Simulation summary

exposed (111) plane of monoclinic Hf0.5Zr0.5O2 (P21/c), with water at a chemical potential of -1.5 eV from a free molecule's energy at 0 K, lowest termination found | r2SCAN+rVV10 (remark: not checked against measurements) | water coverage: 4.1 H2O per nm²
o-HfO2(010) surface (polar Pca21 phase), polar axis c, with water at a chemical potential of -1.0 eV from a free molecule's energy at 0 K, lowest termination found | r2SCAN+rVV10 (remark: not checked against measurements) | water coverage: 7.6 H2O per nm²